Computed values

Calculations on Al on Y's site next to Al on Y's site in cubic Y2O3 [Ia-3] (charge -1, spin 1/2, on the Y site with 6 O at a mean 2.28 Å and the Y site with 6 O at a mean 2.28 Å, about C1 symmetry, nucleus: Y with 6 O at 2.27 to 2.35 Å, 3.8 Å from the atom with the most spin) with r²SCAN on HSE06 geometries yield a net spin on the atom (in its Voronoi cell) of 0.093 electrons.
With DFT-HSE06, we obtain for Si on N's site next to Si on N's site in β-Si3N4 [P63/m] (charge -1, spin 1/2, on the N site with 3 Si at a mean 1.73 Å and the N site with 3 Si at a mean 1.73 Å, about C1 symmetry, nucleus: Si with 4 Si at 2.17 to 2.25 Å, part of the defect, 3.31 Å from the atom with the most spin) (remark: this charge is never the stable one) a net spin on the atom (in its Voronoi cell) of 0.006 electrons and a net d spin on the atom (in its PAW sphere) of 0.001 electrons.
Calculations on an O atom (bonded to 3 Ga; 2.83 Å from the defect) at interstitial H (charge +1; as a hydroxyl; nearest metals Ga at 2.4 Å, Zn at 2.4 Å, Ga at 2.6 Å, Ga at 3.1 Å and Ga at 3.3 Å) in amorphous gallium zinc oxide with an atomic Ga:Zn ratio of 2:1 with HSE06 on r²SCAN geometries (remark: such values missed their lab check; a learned potential made the glass) yield a quadrupole coupling C_Q of ¹⁷O of 6.00 MHz.
With HSE06 on r²SCAN+rVV10 geometries, we obtain for layered hexagonal (held flat) Al0.75Sc0.25N with Hf on 2.08% of the cation sites and C on 2.08% of the anion sites (stress-free, one quasi-random Al35Sc12HfCN47 cell) (remark: not checked against measurements) an energy relative to the wurtzite phase of 101.6 meV per formula unit.
Calculations on vanadium mononitride [Fm-3m] (under [100] uniaxial tensile stress) with DFT-PBEsol (remark: the same calculation in r2SCAN missed its lab check; in r2SCAN the structure is unstable, or nearly so, even before it's strained; earlier instabilities weren't tested) yield an ideal tensile strength (first peak of the true stress) of 34.5 GPa.
Calculations on a Br atom (bonded to Ir of the surface) of adsorbed atomic Br on Ir(111)-(2×2)-O (θ = 1/4, fcc sites) (coverage = 0.98/nm2) with PBEsol ΔSCF on r²SCAN+rVV10 geometries (remark: not checked against measurements) yield a core-level Br 3d5/2 binding-energy shift (relative to Br bonded to H in gaseous HBr, after adding the adsorbate-free surface's work function) of -4.11 eV.
With r²SCAN ΔSCF on r²SCAN+rVV10 geometries, we obtain for a C atom (in C2F3O2; bonded to 3 F and C) of reacted CF3COOH (split into C2F3O2 (on Cu) and H (on O)) on bare Cu2O (111) substrate (coverage = 0.81/nm2) (remark: not checked against measurements; another termination may be more stable; the surface is metastable, as it has a lower form; includes a rearrangement of the slab; other products may be lower; less sure, as electrons probably drifted into a level that the hole pulls down) a core-level C 1s binding-energy shift (relative to C bonded to 3 F and C in gaseous CF3COOH) of -2.12 eV and a final-state (screening) part of the C 1s shift (relative to C bonded to 3 F and C in gaseous CF3COOH) of -1.47 eV.
With PBEsol on HSE06 geometries, we obtain for Ge(Zr)-Ge(Zr) in monoclinic zirconium oxide [P2_1/c] (charge +1, spin 1/2, about Ci symmetry, nucleus: Zr with 7 O at 2.05 to 2.30 Å, 4.52 Å from the atom with the most spin, mean of 2 alike) (remark: the isotropic part lacks core polarization) an axial ⁹¹Zr hyperfine coupling b (A∥ = a + 2b) of -0.25 MHz.